Computed values

Within r2SCAN, BaCuGa (P2_13, no. 198) is found to have an E_f of -0.34 eV atom⁻¹.
Within PBEsol, rock-salt protactinium monocarbide is found to have an E_f of -0.45 eV atom⁻¹.
Within r²SCAN+rVV10, RbSnTe3 (P-1) is found to have an E_f of -0.55 eV atom⁻¹.
Mg3ZnGa3 (C2/m, no. 12) was studied in PBEsol, where its E_f equals -0.14 eV atom⁻¹.